Computed values

Q: What does GGA-PBEsol give for tetragonal Fr2NiO2 (I4/mmm)?
A: The theoretical widest gap near the Fermi level is 0.965 eV and the theoretical gap between filled and empty levels is 0.965 eV.

Q: What does r²SCAN give for an As-for-Te substitution (AsTe) (site 3 of 5) in monoclinic Ge7S2Te5 (Cm) (1 in 15)?
A: The theoretical widest gap near the Fermi level is 0.434 eV and the theoretical gap between filled and empty levels is 0.000 eV.

Q: What does GW (G₀W₀@HSE06) give for Ti substituting for Zr in ZrS (I41md) (1 in 18) (remark: doubtful)?
A: The theoretical widest gap near the Fermi level is 0.286 eV and the theoretical gap between filled and empty levels is 0.286 eV.
When undoped ZrS (NaCl type, Fm-3m) is measured, the band gap is 0 eV (a metal, no gap).

Q: What does r²SCAN give for monoclinic K4Sc2In2PO7 (Cm) (close pair)?
A: The theoretical widest gap near the Fermi level is 1.734 eV and the theoretical gap between filled and empty levels is 1.734 eV.

Q: What does HSE give for a Ti-for-vanadium substitution (Ti(V)) in orthorhombic MgVO3 (Cmcm) (1 in 6) (remark: doubtful)?
A: The theoretical widest gap near the Fermi level is 4.004 eV.

Q: What does HSE give for Sb substituting for Te in Rb3TeF (Pm-3m) (1 in 7)?
A: The theoretical widest gap near the Fermi level is 1.991 eV, the theoretical gap between filled and empty levels is 0.000 eV, the net spin moment of the cell is 1 μB and the largest spin moment on one atom is 0.722 μB.

Q: What does TASK give for a Pt-for-Sc substitution (PtSc) (site 1 of 2) in orthorhombic discandium trisulfide (Fddd) (1 in 16) (remark: doubtful)?
A: The theoretical widest gap near the Fermi level is 1.209 eV.
In experiments on undoped Sc2S3 (Fddd), the band gap is 2.8 eV.

Task: estimate the r²SCAN result for Ga3Al5PAs7 (Pm).
Answer: theoretical widest gap near the Fermi level 1.682 eV and theoretical gap between filled and empty levels 1.682 eV

Q: What does rVV10 give for a N-for-O substitution (NO) (site 3 of 6) in monoclinic CdSn3Zn2O6 (Pm) (1 in 12)?
A: The theoretical widest gap near the Fermi level is 0.403 eV and the theoretical gap between filled and empty levels is 0.000 eV.

Task: estimate the PBE0 result for CaGeO3 (R-3).
Answer: theoretical widest gap near the Fermi level 6.441 eV and theoretical gap between filled and empty levels 6.441 eV

Task: estimate the TASK result for neutral antisite Al on the Ga sublattice (AlGa) (site 4 of 4) in monoclinic Ga4Al4N7P (Pm) (32-atom cell).
Answer: theoretical widest gap near the Fermi level 0.848 eV and theoretical gap between filled and empty levels 0.848 eV

Task: estimate the HISS result for a Ge-for-Si substitution (GeSi) (site 2 of 2) in monoclinic silicon(IV) oxide (Cc) (1 in 16).
Answer: theoretical widest gap near the Fermi level 8.220 eV and theoretical gap between filled and empty levels 8.220 eV
Measurements on undoped SiO2 (quartz, P3121) find a band gap of 9.0 eV (approximate).